hafnium silicide (Hf3Si) (space group P42/n), (3 1 0) face / r2SCAN+rVV10 / work function Φ: 3.65 eV